Within r²SCAN+rVV10, CuFeNiTe3 (space group P21/m) is found to have an exfoliation energy of 24.1 meV/Å², an exfoliation energy of 80 meV/atom, a layer states at Fermi level of 0.44 per eV per atom, a layer work function of 4.81 eV and a layer thickness between outermost nuclei of 3.81 Å.
Sn on Zn's site in wurtzite ZnO (space group P63mc) was studied in HSE06 (remark: at or just beyond a band edge in HSE06), where its transition level above valence band (+1/0) equals 2.59 eV and its transition level below conduction band (+1/0) equals -0.06 eV.
A neutral F vacancy in colquiriite-type CaF6LiNi (F-rich) was studied in r²SCAN+U, where its formation energy equals 2.05 eV.
Within r2SCAN, the (100) surface of CuMnO3SSr2 (space group P4/nmm) (top layer CuMnO3SSr2, then CuMnO3SSr2) is found to have a moment within spheres of topmost atoms (Mn) of 3.06 μB.
Li on Sr's site in Sr2GaAlSe5 (space group Cmc21) (site 4a at 0 0.12 0) was studied in HSE06 (remark: further charges may be stable), where its transition level above valence band (+1/0) equals 0.09 eV, its transition level below conduction band (+1/0) equals 2.18 eV, its transition level above valence band (0/-1) equals 0.30 eV and its transition level below conduction band (0/-1) equals 1.96 eV.
Within HSE06, a configurationally random alloy of (BixSb1−x)2Te3 (x = 0.9) (space group R-3m) is found to have a theoretical gap bowing of 0.33 eV.
A configurationally random alloy of AgxCu1−xGaO2 (x = 0.733) (space group R-3m) was studied in r2SCAN, where its formation energy equals -1.44 eV per atom.
The (110) surface of Ca3PI3 (space group I4132) (ending in half a plane of Ca2I4 over PI3) was studied in r²SCAN+rVV10, where its outer atoms move out from slab middle (Ca) equals -0.34 Å.
Within r²SCAN with HSE06 band edges, a Ba vacancy in BaF4GeO (space group Pbcm) is found to have a transition level above valence band (-1/-2) of 2.35 eV and a transition level below conduction band (-1/-2) of 3.93 eV.
Within r2SCAN, the (100) surface of B4CeOs4 (space group P42/n) (top layer B, then B and Os) is found to have an outer atoms move out from slab middle (B) of -0.30 Å.
Within r2SCAN, the Ta-Ga pair (Ta_Hf–Ga_Hf) in HfO4Zr (space group Pc) (an ordered alloy) (remark: the host may rearrange around Ga_Hf–Ta_Hf(+2); the host may rearrange around Ga_Hf(+1)) is found to have a binding energy (positive if they attract) (Ga_Hf(+1) + Ta_Hf(+1) → Ga_Hf–Ta_Hf(+2)) of 0.05 eV.
Within r²SCAN+rVV10 with HSE06 band edges, a N vacancy in C8H4F3N (space group P21/c) is found to have a unpaired electrons (charge +1) of 0.00, a unpaired electrons (charge 0) of 1 and a unpaired electrons (charge -1) of 0.00.